First-principles data

Si0.5Ge0.5(100) (2×1) reconstruction with one H on each atom of the dimers, etch step (*Ge)GeF3 + HF(g) → *GeH + GeF4(g) (HF breaking the last Ge-Ge back bond; once the site has reacted with 2 HF), 1.22 nm² cell / r2SCAN+rVV10 (remark: one random arrangement of the alloy) / germanium-fluorine distance in the transition-state geometry, for the bond that forms 1.96 Å / germanium-hydrogen distance in the transition-state geometry, for the bond that forms 1.80 Å / F-H separation at the saddle point (bond broken in the reaction) 1.30 Å / Ge···Ge separation in the transition state, a bond that is broken 2.78 Å / lower limit of the imaginary vibrational frequency at the transition state 1077 cm-1
Ge(111), with one H on each top Ge atom, etch step (*Ge)3Ge(OH) + HF(g) → (*Ge)2GeF(OH) + *GeH (HF breaking the Ge-Ge back bond), 1.25 nm² cell / r2SCAN+rVV10 / Ge-F distance at the transition state (a bond that the reaction forms) 2.03 Å / Ge-H distance at the transition state (a bond that the reaction forms) 1.76 Å / scissile F–H bond length in the transition structure 1.18 Å / TS bond distance of the Ge–Ge bond cleaved in the reaction 3.07 Å / lower limit of the transition-state imaginary vibrational frequency 754 cm-1
Si(111), with one H on each top Si atom, etch step (*Si)GeHCl2 + HF(g) → *SiH + GeHCl2F(g) (HF breaking the last Ge-Si back bond), 1.15 nm² cell / r2SCAN+rVV10 / Ge-F distance at the transition state (a bond that the reaction forms) 2.01 Å / Si-H distance at the transition state (a bond that the reaction forms) 1.75 Å / scissile F–H bond length in the transition structure 1.26 Å / scissile Ge–Si bond length in the transition structure 2.75 Å / lower limit of the transition-state imaginary vibrational frequency 1060 cm-1